{"compound": "BiAlTe₃", "space_group": "#11", "system": "(010) face, 8.3 Å thin film", "method": "DFT (r2SCAN)", "electron affinity (EA) [eV]": 4.16}